{"formula": "zirconium chloride ZrCl", "sg": "P-3m1, trigonal", "xc": "vdW-DF3-opt2", "formation energy [eV per atom]": -1.42, "observed": "ZrCl (R-3m): formation enthalpy -63 kcal/mol (single crystal, 298.15 K)"}
{"formula": "magnesium aluminum telluride MgAl2Te4", "sg": "R-3m, rhombohedral", "xc": "optB86b-vdW", "formation energy [eV per atom]": -0.54}
{"formula": "Ca-Pt-Bi compound CaPtBi", "sg": "F-43m, cubic", "xc": "PBEsol", "volume [Å³ per atom]": 25.1}
{"formula": "As2O", "sg": "Pmn2_1, orthorhombic", "xc": "r2SCAN+rVV10", "remark": "without LO-TO splitting", "highest zone-center phonon frequency [cm⁻¹]": 643}